DFT results

Formula & Symmetry & Case & Theory & Remark & Result & lab value \\
\hline
Ge4Te3Se & P2/c & (010) surface & the study of adsorption in HSE06+D4 (starting from r²SCAN+rVV10's structures) & at this coverage & energy of adsorption of sulfur from D4-corrected HSE06 0.42 eV; oxygen adsorption energy minus sulfur adsorption energy using HSE06 with the D4 dispersion correction 1.131 eV & - \\
MgInGaS4 & I-4, no. 82 & - & r²SCAN+rVV10 & - & E_form -1.03 eV atom⁻¹ & - \\
NiRhAs & Pnma & - & r2SCAN & - & calculated density 10.03 g cm⁻³; energy relative to competing phases 32 meV per atom; E_coh 4.72 eV atom⁻¹; DOS at E_F 0.26 per eV per atom & NiRhAs (zaccariniite, Cu2Sb type, P4/nmm): density 10.19 g/cm³ (calculated from X-ray cell) \\
Dy2FeN3 & Immm, no. 71 & interstitial silver & r2SCAN & 4f moments left out & excess volume of the cell with one added Ag atom over the pristine cell 20.7 Å^3; change in total magnetic moment of the cell on adding one Ag atom 0.00 μ_B & - \\
(100)-oriented YBiRu2O7 surface & Imma, no. 74 & - & RPBE & relaxed again into space group I2_12_12_1 & RPBE ΔE_ads(*H) -1.137 eV & - \\
W2Si & I4/mcm, no. 140 & slab: large & r2SCAN & - & ΔE_F* (r2SCAN) -1.732 eV & - \\
In3CrO6 & R-3, no. 148 & - & r2SCAN & the magnetic order is undecided & largest atomic magnetic moment 2.45 μ_B; saturation magnetisation μ_0M_s 0.00 T; energy change from FM to the most stable non-FM ordering -2 meV per magnetic atom & - \\
(11-23)-oriented MgZn2-type ZrRu2 surface & - & - & r2SCAN & - & E_surf 2.61 J m-2 & - \\
Pd2SnTe & P-6m2 & - & r²SCAN+rVV10 & - & mean atomic volume 20.6 Å3/atom & - \\
1T-TiTe2 & P-3m1, no. 164 & - & r2SCAN & - & E_form -0.83 eV atom⁻¹ & formation enthalpy -50.9 kcal/mol \\
CdBe4Te5 & I-4m2 & (1110) surface & HSE06, as a correction to r²SCAN+rVV10 & - & ionization energy I from DFT-HSE06 5.32 eV; hybrid-functional (HSE06) electron affinity at the most stable facet 2.99 eV & - \\
(31-1)-oriented Ta6Mo surface & C2/m, no. 12 & - & r²SCAN+rVV10 & - & E_surf 2.96 J m-2 & - \\
PbZrO4 & P2/c & - & DD-r²SCANH with spin-orbit coupling & - & smallest vertical gap relative to the band gap E_g, both from DD-r2SCANH 0.17 eV & - \\
(10-11)-oriented Mo2Fe3Si surface & P63/mmc, no. 194 & - & r2SCAN & - & E_surf 2.93 J m-2 & - \\
Hg2BeTe3 & Cmc21, no. 36 & - & r²SCAN+rVV10 & - & E_form -0.25 eV atom⁻¹ & - \\
(010)-oriented Sc7Pt2S2 surface & Imm2, no. 44 & - & r2SCAN & - & work function 3.42 eV & - \\